First-principles data

Within DFT (r2SCAN), Ti2TaMoC3 [P-1] (P-1 order with 80% unlike pairs) is found to have a volume of 11.8 Å³/atom. Within PET-OMat-S (machine-learned potential), Ti4O5 (titanium oxide) [I4/m] is found to have a volume of 10.2 Å³/atom. intermetallic MoNi7 [P-6m2] (-0.5% equibiaxial strain in (0001)) was studied in DFT (r2SCAN), where its volume equals 10.9 Å³/atom. Cs2Ba2PAs [P4mm] was studied in B1WC, where its volume equals 42.3 Å³/atom. TiCo4Ge3 (titanium cobalt germanide) [I4/mmm] (+1.2% equibiaxial strain in (001)) was studied in DFT (PBEsol), where its volume equals 12.0 Å³/atom. MgGa2Te4 (magnesium gallium telluride) [I422] (under 4 GPa) was studied in DFT (r2SCAN), where its volume equals 27.1 Å³/atom. Within MACE-MPA-0 (machine-learned potential), Ag2ZnSnSTe3 [Cm] is found to have a volume of 30.4 Å³/atom. Y2NiPdGe (yttrium nickel palladium germanide) [Imm2] was studied in PET-OMat-S (machine-learned potential), where its volume equals 19.7 Å³/atom.